According to r²SCAN, L12 Pt3Sc has a shear modulus μ of 98 GPa and an elastic modulus (E) of 255 GPa.
At the r2SCAN+rVV10 level, tetragonal CdRb2Br2F2 [I4/mmm] shows a shear modulus μ of 14 GPa and an elastic modulus (E) of 36 GPa.
According to r2SCAN+rVV10, Ag2ZnSnS4 [I-4] has a shear modulus μ of 15 GPa and an elastic modulus (E) of 42 GPa.
At the r²SCAN level, CrNb5Se8 [Pm] shows a shear modulus μ of 41 GPa and an elastic modulus (E) of 102 GPa.
At the r²SCAN level, orthorhombic GaCu2S3 [Fdd2] shows a shear modulus μ of 32 GPa and an elastic modulus (E) of 86 GPa.
According to r2SCAN+rVV10, In2AlAs3 [C2221] has a shear modulus μ of 33 GPa and an elastic modulus (E) of 85 GPa.
At the r²SCAN level, monoclinic ordered K0.5Na0.5Pb2BiSe2S2 [P2/m] shows a shear modulus μ of 22 GPa and an elastic modulus (E) of 56 GPa.
According to r²SCAN, orthorhombic Pt5Mn2Li [Cmmm] has a shear modulus μ of 79 GPa and an elastic modulus (E) of 208 GPa.
According to r2SCAN+rVV10, tetragonal Ga2BeTe4 [I-4] has a shear modulus μ of 27 GPa and an elastic modulus (E) of 66 GPa.
At the r²SCAN level, cubic TaZr3N4 [Pm-3m] shows a shear modulus μ of 155 GPa and an elastic modulus (E) of 394 GPa.
At the r²SCAN level, orthorhombic NiScP [Pnma] shows a shear modulus μ of 97 GPa and an elastic modulus (E) of 242 GPa.
According to r²SCAN, hexagonal SnNiLaH2 [P6_3/mmc] has a shear modulus μ of 53 GPa and an elastic modulus (E) of 131 GPa.
At the r²SCAN level, monoclinic Ni2ThY2 [C2/m] shows a shear modulus μ of 29 GPa and an elastic modulus (E) of 77 GPa.
According to r²SCAN, rhombohedral Pt2Ho3 [R-3] has a shear modulus μ of 13 GPa and an elastic modulus (E) of 36 GPa.
According to r2SCAN+rVV10, monoclinic Bi3Sr8SbTe2 [C2] has a shear modulus μ of 22 GPa and an elastic modulus (E) of 54 GPa.
At the r²SCAN level, MoTc2Be [Fm-3m] shows a shear modulus μ of 81 GPa and an elastic modulus (E) of 221 GPa.
According to r2SCAN+rVV10, orthorhombic MgGeTa2Mo2O12 [Cmmm] has a shear modulus μ of 96 GPa and an elastic modulus (E) of 253 GPa.
At the r2SCAN+rVV10 level, triclinic NbRb3TeS3 [P1] shows a shear modulus μ of 8 GPa and an elastic modulus (E) of 20 GPa.
At the r²SCAN level, monoclinic Zr2AsN2 [C2/c] shows a shear modulus μ of 51 GPa and an elastic modulus (E) of 136 GPa.
At the r2SCAN+rVV10 level, Ba4GeP4 [P-43n] shows a shear modulus μ of 23 GPa and an elastic modulus (E) of 59 GPa.
At the r²SCAN level, monoclinic niobium diphosphide (NbP2) [C2/m] shows a shear modulus μ of 111 GPa and an elastic modulus (E) of 271 GPa.
At the r2SCAN+rVV10 level, tetragonal ZnPdTi6 [P4mm] shows a shear modulus μ of 33 GPa and an elastic modulus (E) of 91 GPa.
At the r2SCAN+rVV10 level, orthorhombic Ti3B4Bi2 [Immm] shows a shear modulus μ of 47 GPa and an elastic modulus (E) of 118 GPa.
At the r²SCAN level, Fe9Te8 [P4mm] shows a shear modulus μ of 18 GPa and an elastic modulus (E) of 44 GPa.